First-principles data

Crystal; Space group; Case; Theory; Remark; Result
Ni₂AuCu; I4̄m2, No. 119; -; N12; -; "density of states within about 0.4 eV of the Fermi energy 1.457 states/eV per atom; spin polarization near the Fermi level -15.47 %; largest single-site spin moment (m_max) 0.174 Bohr magnetons"
silver; -; substitutional indium (In_Ag), sublattice concentration 1/27; LDA; doubtful; density of states within about 0.4 eV of the Fermi energy 0.312 states/eV per atom
Fe₅Co₂Ni; I4/mmm, No. 139; -; optPBE-vdW; -; "density of states within about 0.4 eV of the Fermi energy 0.907 states/eV per atom; spin polarization near the Fermi level -58.76 %; largest single-site spin moment (m_max) 2.670 Bohr magnetons"
Co₆TiSi₄; P6̄m2, No. 187; -; r2SCAN+rVV10; -; density of states within about 0.4 eV of the Fermi energy 0.687 states/eV per atom
Ag₃In; C2/m, No. 12; tin on the indium site (Sn_In), sublattice concentration 1/8; PBEsol; -; density of states within about 0.4 eV of the Fermi energy 0.298 states/eV per atom
Hf₁₂TiAl₃; P4/mmm, No. 123; neutral argon interstitial defect (Arᵢ), calculated in a cell of 32 atoms; PBEsol; -; density of states within about 0.4 eV of the Fermi energy 0.921 states/eV per atom
Hf₃Zn₃N; Fd3̄m, No. 227; strontium on the hafnium site (Sr_Hf), sublattice concentration 1/12; r2SCAN+SOC; doubtful: the average over energy may be far from the value at the Fermi level itself, and can even change the other way; density of states within about 0.4 eV of the Fermi energy 0.525 states/eV per atom
Mn₂Fe₅Co; P3m1, No. 156; -; LDA (VWN); -; density of states within about 0.4 eV of the Fermi energy 1.295 states/eV per atom
Mn6CN2; P-31m; neutral H interstitial, 27-atom cell; OFR2; -; "density of states within about 0.4 eV of the Fermi energy 0.596 states/eV per atom; spin polarization near the Fermi level 8.56 %; total magnetic moment per cell 40.3 Bohr magnetons; largest single-site spin moment (m_max) 2.361 Bohr magnetons"
LaPt₄Al₃; R3̄m, No. 166; -; optB88-vdW; -; density of states within about 0.4 eV of the Fermi energy 0.302 states/eV per atom
Hf2TiN3; P21/m; O substituting for N (next to 5 Hf and 1 Ti), 1 in 12; HSEsol; -; density of states within about 0.4 eV of the Fermi energy 0.296 states/eV per atom
NpSi₃; P4/mmm, No. 123; titanium on the neptunium site (Ti_Np), sublattice concentration 1/8; HSE06; -; "density of states within about 0.4 eV of the Fermi energy 0.407 states/eV per atom; spin polarization near the Fermi level 6.27 %; total magnetic moment per cell 2.948 Bohr magnetons; largest single-site spin moment (m_max) 3.149 Bohr magnetons"